Simulation summary

Compound  Case  Method  Remark  Activation barrier from the separately adsorbed reactants [eV]
MoO(CH$_{3}$)Cl$_{3}$* + H* -> MoOCl$_{3}$* + CH$_{4}$* on Mo (321)  -  RPBE//rev-vdW-DF2  only an estimate, as no saddle converged; further bonds break past the saddle  0.95
step acac + O → CH$_{3}$C(O)CHC(CH$_{2}$)O + OH with all species adsorbed on ruthenium (0001)  acac: acetylacetonate  rev-vdW-DF2  this method missed its lab check  1.30
CH$_{2}$CHCHCO* + O* -> CHCHCHCO* + OH* on Rh (211)  -  r2SCAN+rVV10//rev-vdW-DF2  the same calculation in rev-vdW-DF2 missed its lab check; the slab's lower magnetic state isn't used  1.24
CHCHCHCHCCHC* + O* -> CCHCHCHCCHC* + OH* on Ir (111)  -  rev-vdW-DF2  this method missed its lab check  1.57